Simulation summary

| Crystal | Symmetry | Case | Theory | Remark | Result |
|---|---|---|---|---|---|
| C15 Ir2Sr | - | +2% (001) biaxial strain, out-of-plane dimension fixed | DFT (PBE) | - | average DOS within approximately ±0.2 eV of the Fermi level 1.067 states/eV per atom |
| tetragonal Pd6TaSc | P4/mmm | +4.5% [001] uniaxial strain | DFT (PBEsol) | doubtful | average DOS within approximately ±0.2 eV of the Fermi level 0.227 states/eV per atom |
| trigonal TiS2 | P-3m1 | - | r2SCAN meta-GGA | - | average DOS within approximately ±0.2 eV of the Fermi level 0.100 states/eV per atom |
| orthorhombic NbTa2Ge6 | C222 | - | DFT (PBE) | - | average DOS within approximately ±0.2 eV of the Fermi level 0.399 states/eV per atom |
| trigonal TiSnSe2Te2 | P3m1 | - | rev-vdW-DF2 | - | average DOS within approximately ±0.2 eV of the Fermi level 0.553 states/eV per atom |
| AuGaAlP3 | P3m1 | - | WC | - | average DOS within approximately ±0.2 eV of the Fermi level 0.323 states/eV per atom |
| hexagonal ordered PdSe0.5Te0.5 | P-6m2 | (11-20) in-plane biaxial strain of +2% | DFT (PBE) | - | average DOS within approximately ±0.2 eV of the Fermi level 0.531 states/eV per atom; E(ε) − E(0) 3.346 meV/atom; ⟨σ∥⟩ (tension positive) 1.363 GPa |
| hexagonal WTaS2Se2 | P-6m2 | - | rev-vdW-DF2 | - | average DOS within approximately ±0.2 eV of the Fermi level 0.480 states/eV per atom |
| rhombohedral Mo2N | R-3m | fixed Ti2N cell | DFT (PBEsol) | - | average DOS within approximately ±0.2 eV of the Fermi level 0.625 states/eV per atom; average Fermi velocity 4.671 10⁵ m/s |
| NbZrO4 | P-4m2 | - | rSCAN | - | average DOS within approximately ±0.2 eV of the Fermi level 0.645 states/eV per atom |
| rhombohedral PbGeAs2 | R3m | - | rev-vdW-DF2 | - | average DOS within approximately ±0.2 eV of the Fermi level 0.153 states/eV per atom; average Fermi velocity 3.218 10⁵ m/s |
| SiSbBr | P3m1 | - | WC | - | average DOS within approximately ±0.2 eV of the Fermi level 0.354 states/eV per atom; average Fermi velocity 4.548 10⁵ m/s |